When MnRh6Ir in #123 is calculated with DFT (r2SCAN), the resistivity times mean free path along worst axis is 8.24 ×10⁻¹⁶ Ω m².